Simulation summary

bare monoclinic HfO2(001), F atom (in C4F4; bonded to C, and to Hf of the surface) of reacted hexafluorobutadiene (split into C4F4 (on Hf and O) and 2 × F (on Hf)), coverage 0.95 per nm² by HSE06 ΔSCF on r2SCAN+rVV10 geometries (remark: its lab check passed, but had no case like this; the surface is metastable, as it has a lower form; other products may be lower) -> F 1s core ionization energy (relative to the vacuum level of the surface with no adsorbate, calibrated using one experimental peak) 691.57 eV